DFT results

Formula	System	Functional	Remark	Bond length from Ru to the ligand's phosphoryl O [Å]	Bond length from Ru to oxo [Å]	Bond length from Ru to hydroxide [Å]	Bond length from Ru to water [Å]
aqueous [RuO2(H2PO4)(OH)(H2O)]	trigonal bipyramidal, singlet, ligand bound by 1 phosphoryl O, protonated at phosphoryl O ×2; ligand, in any protonation state: phosphate	B3LYP-D4/C-PCM with no outer waters	a closed shell was kept, though an open one is lower	2.000	1.681	1.875	2.132